Relaxed structures from a DFT study of one H atom on free-standing graphene with a six-atom hole (one ring) whose 6 rim atoms each carry one H

They can include metastable forms, forms that only their symmetry keeps from distorting, and reference structures, such as a clean host or a free molecule. Many lattices were held, and may come from another functional. Learned potentials proposed many of the starting structures, and made any amorphous part.

A sheet (66 C and 7 H atoms, net moment 1 μB), relaxed in r2SCAN+rVV10:
73
Lattice="14.7365 0 0 -7.3683 12.7622 0 0 0 14" pbc="T T F"
H 5.554 11.716 6.129
C 3.686 0.723 6.989
C 6.143 0.712 6.993
C 8.586 0.715 6.996
C 11.033 0.723 6.999
H 1.569 0.907 6.987
H 13.159 0.894 7.001
C 2.502 1.446 6.988
C 4.915 1.422 6.991
C 7.361 1.422 6.995
C 9.806 1.431 6.997
C 12.232 1.445 6.999
H -0.002 1.817 6.99
C 2.468 2.832 6.99
C 4.912 2.837 6.992
C 7.365 2.841 6.994
C 9.818 2.842 6.996
C 12.269 2.829 6.997
C 0 2.894 6.992
C 3.688 3.547 6.991
C 6.141 3.547 6.993
C 11.046 3.55 6.996
C -1.217 3.557 6.995
C 1.218 3.556 6.992
C 8.589 3.55 6.995
C -1.225 4.973 6.996
C 1.23 4.972 6.994
C 3.687 4.965 6.994
C 6.142 4.959 6.994
C 8.594 4.963 6.995
C 11.052 4.968 6.996
C -2.456 5.679 6.997
C 0.003 5.678 6.996
C 2.461 5.677 6.995
C 4.911 5.665 6.995
C 7.368 5.665 6.995
C 9.826 5.674 6.996
C -2.452 7.093 6.997
C 0.008 7.1 6.997
C 2.463 7.09 6.997
C 4.912 7.079 6.997
C 7.37 7.082 6.996
C 9.828 7.088 6.996
C -3.679 7.797 6.997
C -1.221 7.804 6.997
C 1.233 7.803 6.998
C 3.691 7.791 6.998
C 6.141 7.777 6.998
C 8.596 7.792 6.996
C -3.675 9.216 6.996
C -1.216 9.22 6.997
C 1.24 9.225 6.999
C 3.7 9.216 7
C 6.141 9.194 6.999
C 8.584 9.211 6.997
C -4.898 9.931 6.995
C -2.45 9.928 6.995
C 0.005 9.93 6.998
C 2.461 9.93 7
C 4.916 9.896 7
C 7.366 9.872 6.999
H 7.352 10.95 7.001
C -4.863 11.317 6.991
C -2.448 11.342 6.994
C 0.003 11.352 6.996
C 2.463 11.36 6.999
C 4.97 11.378 7.001
H -5.797 11.854 6.989
C -3.68 12.041 6.991
C -1.222 12.056 6.994
C 1.224 12.064 6.998
C 3.659 12.073 7
H 5.556 11.716 7.871

A sheet (66 C and 7 H atoms, net moment 1 μB), relaxed in r2SCAN+rVV10:
73
Lattice="14.7365 0 0 -7.3683 12.7622 0 0 0 14" pbc="T T F"
H 13.164 0.907 6.137
C 12.231 1.446 6.146
H -0.001 1.815 6.145
H 7.367 10.948 6.15
C 4.862 11.316 6.148
H -5.798 11.855 6.149
H 5.796 11.855 6.141
C 3.687 0.723 6.159
C 6.145 0.708 6.164
C 8.59 0.708 6.162
C 11.048 0.723 6.152
H 1.571 0.907 6.154
C 2.504 1.447 6.156
C 4.917 1.422 6.162
C 7.367 1.416 6.164
C 9.818 1.422 6.159
C 2.469 2.833 6.158
C 4.913 2.837 6.163
C 7.367 2.84 6.164
C 9.822 2.837 6.161
C 12.266 2.833 6.153
C -0.001 2.893 6.151
C 3.69 3.548 6.161
C 6.144 3.548 6.164
C 8.59 3.548 6.164
C 11.045 3.548 6.16
C -1.219 3.555 6.154
C 1.217 3.555 6.156
C -1.228 4.97 6.16
C 1.226 4.97 6.161
C 3.685 4.968 6.163
C 6.142 4.961 6.164
C 8.592 4.961 6.164
C 11.049 4.968 6.163
C -2.46 5.677 6.163
C -0.001 5.674 6.162
C 2.458 5.677 6.163
C 4.909 5.673 6.163
C 7.367 5.667 6.164
C 9.825 5.673 6.164
C -2.459 7.089 6.165
C -0.001 7.096 6.165
C 2.457 7.089 6.164
C 4.908 7.086 6.162
C 7.367 7.088 6.162
C 9.827 7.086 6.164
C -3.683 7.794 6.164
C -1.226 7.801 6.165
C 1.224 7.801 6.165
C 3.681 7.794 6.162
C 6.14 7.792 6.16
C 8.594 7.792 6.162
C -3.679 9.215 6.163
C -1.224 9.214 6.166
C 1.222 9.214 6.164
C 3.677 9.214 6.16
C 6.149 9.207 6.155
C 8.585 9.207 6.157
C -4.9 9.93 6.159
C -2.455 9.925 6.164
C -0.001 9.923 6.165
C 2.453 9.925 6.161
C 4.898 9.93 6.154
C 7.367 9.87 6.153
C -4.865 11.316 6.155
C -2.452 11.34 6.163
C -0.001 11.346 6.164
C 2.45 11.34 6.159
C -3.682 12.04 6.159
C 3.679 12.04 6.152
C -1.224 12.054 6.164
C 1.221 12.054 6.162
H 7.347 12.761 7.863

A sheet (66 C and 7 H atoms, net moment 1 μB), relaxed in r2SCAN+rVV10:
73
Lattice="14.7365 0 0 -7.3683 12.7622 0 0 0 14" pbc="T T F"
H 0 0.003 6.157
C 3.687 0.723 7.82
C 6.144 0.708 7.808
C 8.59 0.708 7.808
C 11.048 0.723 7.82
H 1.571 0.908 7.837
H 13.164 0.907 7.839
C 2.504 1.447 7.829
C 4.916 1.422 7.812
C 7.367 1.416 7.806
C 9.818 1.422 7.813
C 12.23 1.446 7.829
H -0.001 1.815 7.843
C 2.469 2.833 7.823
C 4.913 2.837 7.81
C 7.367 2.84 7.806
C 9.822 2.837 7.811
C 12.266 2.832 7.825
C -0.001 2.893 7.833
C 3.689 3.548 7.814
C 6.144 3.548 7.806
C 8.59 3.548 7.807
C 11.045 3.548 7.815
C -1.22 3.555 7.826
C 1.217 3.555 7.824
C -1.228 4.97 7.816
C 1.226 4.97 7.815
C 3.685 4.968 7.81
C 6.142 4.961 7.806
C 8.592 4.961 7.806
C 11.049 4.968 7.811
C -2.461 5.677 7.811
C -0.001 5.674 7.812
C 2.458 5.677 7.81
C 4.909 5.673 7.807
C 7.367 5.666 7.806
C 9.825 5.673 7.808
C -2.459 7.089 7.808
C -0.001 7.096 7.807
C 2.457 7.089 7.807
C 4.908 7.086 7.808
C 7.367 7.088 7.808
C 9.826 7.086 7.808
C -3.683 7.794 7.808
C -1.226 7.801 7.806
C 1.223 7.801 7.806
C 3.681 7.794 7.808
C 6.14 7.792 7.81
C 8.594 7.792 7.811
C -3.679 9.215 7.81
C -1.225 9.214 7.806
C 1.222 9.214 7.806
C 3.676 9.214 7.81
C 6.149 9.207 7.817
C 8.585 9.207 7.817
C -4.9 9.93 7.818
C -2.456 9.925 7.809
C -0.002 9.923 7.805
C 2.453 9.925 7.809
C 4.897 9.93 7.817
C 7.367 9.869 7.823
H 7.367 10.947 7.83
C -4.865 11.316 7.824
C -2.452 11.34 7.811
C -0.001 11.346 7.806
C 2.449 11.34 7.811
C 4.862 11.316 7.823
H -5.799 11.855 7.834
H 5.795 11.855 7.829
C -3.682 12.04 7.819
C 3.679 12.04 7.819
C -1.224 12.054 7.808
C 1.221 12.054 7.808
